Simulation summary

1. Ga6Pd2Ni2Ca [Amm2, No. 38]: r2SCAN meta-GGA density of states within about 0.4 eV of the Fermi level 0.358 states/eV per atom
2. CdZnMg4O6 [C2, No. 5], -1% strain applied along the [010] axis: GGA-PBEsol mean electron effective mass 0.28 electron masses
3. BiTi [P213, No. 198]: GGA-PBEsol Poisson's ratio (Hill average) 0.298, longitudinal speed of sound in a polycrystal 3.962 km/s, transverse speed of sound in a polycrystal 2.127 km/s, elastic Debye temperature 256.5 K
4. HgMg5S4Te2 [P3m1, No. 156]: GGA-PBEsol elastic constant C13 35.10 GPa, elastic constant C33 72.83 GPa, elastic constant C44 10.85 GPa, Poisson's ratio (Hill average) 0.368, longitudinal speed of sound in a polycrystal 4.243 km/s, transverse speed of sound in a polycrystal 1.937 km/s